DFT results

| compound | space group | system | method | quadrupole coupling constant eQV_zz/h of ¹³⁷Ba [MHz] | η_EFG | spin density integrated over the atom's Voronoi cell [electrons] | integrated s spin density inside the atomic PAW sphere [electrons] | p contribution to the site's PAW-sphere spin magnetisation [electrons] | d-projected spin magnetization within the atom's PAW sphere [electrons] |
|---|---|---|---|---|---|---|---|---|---|
| monoclinic HfO2 | P21/c | pair made of Ba incorporated on the Hf sublattice and Sn incorporated on the Hf sublattice, charge -1, spin 1/2, about C1 symmetry, nucleus: Ba with 8 O at 2.38 to 3.21 Å, part of the defect, 4.43 Å from the atom with the most spin | HSE06 | -118 | 0.67 | 0.020 | 0.002 | 0.013 | 0.007 |